compound & symmetry & case & method & average volume per atom [Å3/atom] \\
\hline
Li6PO5I & No. 216 & +3% biaxial strain in the (001) plane & MS0 & 12 \\